Computed values

Compound & Symmetry & Method & Electron effective mass [m_0] \\
\hline
InGaAl8As8Sb2 & C2 & EV93 & 0.18 \\
barium gold nitride Ba2AuN & R3m & r2SCAN & 0.44 \\